Calculated properties

Calculations on Si2H6 adsorbed on Ni-terminated δ-Ni2Si(100) (axes b < a < c) precovered with 2.9 PF3 per nm² (1.05 nm² cell) with rev-vdW-DF2 (remark: the layer rearranges into a higher form than its reference, and a lower one may exist; it may split as it lands) yield a shortest bond from adsorbate Si to surface Ni of 2.29 Å, a shortest bond from adsorbate H to surface Ni of 1.56 Å, a longest Si-H bond length within the adsorbate of 1.76 Å and a Si-Si bond length within the adsorbate of 2.36 Å.

With r²SCAN with a full core hole, we obtain for an O atom (neighbours Zn at 1.81 Å (which has 4 O), Zn at 1.84 Å (4 O), Zn at 1.91 Å (5 O)) in amorphous Ga-Zn-O with Ga:Zn = 2:1 (no defects, quench #2, broadening = 1 eV, energy calibrated to expt. ZnO peak) (remark: such values missed their lab check; a learned potential made the glass) an onset of the O K-edge absorption (where the cross-section reaches 0.25 Mb) of 531.53 eV, a centroid of the O K-edge absorption (over 528 to 548 eV) of 539.19 eV, a peak energy of the O K-edge absorption (1st of 4 peaks) of 535.0 eV, a peak energy of the O K-edge absorption (2nd of 4 peaks) of 537.7 eV, a peak energy of the O K-edge absorption (3rd of 4 peaks) of 539.7 eV and a peak energy of the O K-edge absorption (4th of 4 peaks) of 545.5 eV.

Calculations on a C atom (bonded to O and 2 C; one of 2 alike) of intact adsorbed acetylacetone (enol) on fluorinated wurtzite ZnO(10-10) (F coverage 11.9 nm⁻²) (surface coverage 0.75 nm⁻²) with PBEsol ΔSCF on r²SCAN+rVV10 geometries (remark: its lab check passed, but had no case like this; the surface is metastable, as it has a lower form; at best metastable, as a reacted form is lower; a bond of the surface opens; less sure, as electrons probably drifted into a level that the hole pulls down) yield a core-level C 1s binding energy (from the vacuum level of the adsorbate-free surface, calibrated to one measured line) of 293.67 eV.

Calculations on the aqueous [Co(C9H6NO)(H2O)4]⁺ ion (octahedral, quartet, ligand bound by 1 phenolic O and 1 ring N; ligand, in any protonation state: 8-hydroxyquinolinate) with B3LYP-D4/C-PCM with 12 explicit outer waters yield a mean bond length from Co to the ligand's phenolic O of 2.073 Å, a mean bond length from Co to the ligand's ring N of 2.109 Å, a mean bond length from Co to water of 2.170 Å, a number of hydrogen bonds donated to the outer waters of 8 and a number of hydrogen bonds accepted from the outer waters of 6.

With TASK on r²SCAN geometries, we obtain for Zn2SnO4 (P4122) with 6.25% of the Zn sites occupied by Mo (1.5×10²¹ cm⁻³) (periodically repeated neutral dopants, site with 6 O neighbors, r2SCAN lattice constants of the pristine host, no SOC) (remark: not checked against measurements) a mean energy of the minority-spin Mo d level in the conduction band (above the valence band edge) of 5.53 eV, a bottom of the minority-spin Mo d level in the conduction band (above the valence band edge) of 4.95 eV, a top of the minority-spin Mo d level in the conduction band (above the valence band edge) of 5.98 eV, a filling of the minority-spin Mo d level in the conduction band of 0.0 % and a share on Mo of the minority-spin Mo d level in the conduction band of 62 %.

With PBEsol ΔSCF on HSE06 geometries, we obtain for a Si atom (bonded to 4 O at 1.61 to 1.62 Å; bonded to the added O; 4.7 Å into the amorphous SiO2 from the interface) at interstitial O (charge -1; spin moment 1 μB; 4.1 Å into the amorphous SiO2 from the interface) in a stack of 1.5% biaxially compressed SiO2/Si(001) (remark: atoms' shifts narrowly missed their lab check; one small model of the interface; includes a wider rearrangement of the stack; atoms move off their sites; a lower structure may be missing; the frozen core made Si's shifts 12% too large in test molecules; not converged with the cell's size) an initial-state part of the Si 2p shift (relative to the same atom without the defect) of -0.42 eV.

Calculations on V_N–C_N in β-Si3N4 in P6_3/m (first N site 3-coordinate by Si, mean 1.73 Å, second N site 3-coordinate by Si, mean 1.74 Å, spin-only moments 0 μB (charge 0) and 1 μB (charge -1)) with DFT-HSE06 (remark: one vibration describes it poorly; such barriers missed their lab check, and real ones can be far lower) yield a Marcus capture barrier (electron capture at charge 0) of 0.14 eV and a Marcus capture barrier (hole capture at charge -1) of 0.85 eV.

With harmonic transition-state theory on optB88-vdW//rev-vdW-DF2, we obtain for the SiH4* → SiH3* + H* step on Si-terminated t-MoSi2(112) at a (CH3)3CN precoverage of 2.4 nm⁻² (supercell area of 1.65 nm²) (remark: the same calculation in rev-vdW-DF2 missed its lab check on clean surfaces' barriers) a log10 of the forward rate constant in s⁻¹ (200 °C) of -0.3, a log10 of the forward rate constant in s⁻¹ (300 °C) of 1.6, a log10 of the forward rate constant in s⁻¹ (400 °C) of 3.0, a log10 of the backward rate constant in s⁻¹ (300 °C, per site at unit coverages) of -2.7 and a log10 of the reaction probability per collision from the gas (300 °C, if the layer doesn't block it) of -9.4.

Calculations on an F atom (bonded to Mo, and to Ga of the surface; one of 3 alike) of intact adsorbed MoF6 on (010) β-Ga2O3 hydroxylated to 5.8 bridging and 5.8 terminal OH/nm² (surface coverage 0.73 nm⁻²) with PBEsol ΔSCF on r²SCAN+rVV10 geometries (remark: not checked against measurements; at best metastable, as a reacted form is lower; a bond of the surface opens) yield a core-level F 1s binding-energy shift (relative to F bonded to Mo in gaseous MoF6) of -2.70 eV.

With HSE06 on r²SCAN geometries, we obtain for an O atom (bonded to 4 In; to 3 In without the defect; 3.73 Å from the defect) at interstitial H (charge -1; as a hydroxyl; nearest metals Ga at 2.4 Å, In at 2.5 Å, In at 2.6 Å, Ga at 2.6 Å and Ga at 2.8 Å) in amorphous In-Ga oxide (In:Ga = 1:1) (remark: such values missed their lab check; a learned potential made the glass; it may ionize in a larger cell; metals trap two of the electrons, and in HSE06 such forms are almost never as stable as charge +1; includes a lasting rearrangement of the glass) a quadrupole coupling C_Q of ¹⁷O of -3.57 MHz.

With HISS, we obtain for the point defect C_O in rutile SnO2 in P4_2/mnm (spin-polarized, total moment 0 μB at charge state 0 and 1 μB at charge state -1) (remark: one charge is never the lowest (negative U); a lower electronic state was found; such values missed their lab check) a relaxation energy (charge 0, from the geometry of charge -1) of 0.91 eV, a Huang Rhys factor (charge 0, from the geometry of charge -1) of 21, an effective phonon energy (charge 0, along the 0/-1 configuration coordinate) of 35 meV, a relaxation energy (charge -1, from the geometry of charge 0) of 0.91 eV, a Huang Rhys factor (charge -1, from the geometry of charge 0) of 21 and an effective phonon energy (charge -1, along the 0/-1 configuration coordinate) of 37 meV.

Calculations on single Sb atom on suspended h-BN monolayer with a tetravacancy centred on one N whose 6 edge atoms are each terminated by one H (saddle-point geometry for through-sheet diffusion) with r²SCAN+rVV10 yield a shortest Sb-H distance of 2.36 Å.